When Mg2SiO4 (Pnma) is measured, the thermal conductivity is 5.12 W/(m K) (forsterite, average over directions). At the Boltzmann equation in r2SCAN level, forsterite (Mg2SiO4) (Pnma, No. 62) (temperature: 300) shows a r2SCAN direction-averaged lattice thermal conductivity κL at 300 K of 10.77 W m⁻¹ K⁻¹, a minimum principal component of κph(300 K) from the BTE at the r²SCAN level of 6.49 W m⁻¹ K⁻¹, a max/min LTC anisotropy at 300 K (DFT-r2SCAN + BTE) of 2.13, an average phonon broadening relative to mode frequency at 300 K from the BTE with the r2SCAN functional of 1.19 % and a r2SCAN BTE coherent share of κ_lat at 300 K of 4.87 %.

At the phonons alone in r2SCAN, at 300 K level, hexagonal Ba2CuZn (P63/mmc, No. 194) shows a r2SCAN electron mean free path at 300 K, including any spin-orbit correction of 4.9 nm and a ρph(300 K) of 46.94 micro-ohm cm.